{"compound": "Al-doped wurtzite CdS (P6₃mc) with 6.25% of the Cd sites replaced by Al (1.2×10²¹ cm⁻³)", "system": "neutral dopants periodically arranged on sites of 3m symmetry, undoped lattice constants from r2SCAN+rVV10", "method": "r2SCAN meta-GGA", "remark": "not checked against measurements", "avg. NN bond length at the Al atom [Å]": 2.301, "smallest first-neighbour distance around aluminum [Å]": 2.290, "max. Al NN distance [Å]": 2.305, "Al offset from the regular lattice position [Å]": 0.01, "average first-shell distance around the replaced atom in the undoped lattice [Å]": 2.534}